α-cristobalite SiO2(101) with 4.9 single silanols per nm², band of the Hf-O stretch of O bonded to Hf and Si (mixed with the Hf-O stretch of OH bonded to Hf; one mode per cell) at the reacting site after the step Hf-O-H* + SiH(NMe2)3 → Hf-O-SiH(NMe2)2* + HNMe2 (earlier: HfCl4 binds at O-H and loses Cl as HCl, then H2O replaces the grafted group's Cl with OH, releasing HCl (three times)), 1.6 nm² cell | r2SCAN+rVV10 (remark: the product may have lower forms; less sure, as it couples to atoms that were held) | share of the named motion in the band: 62 %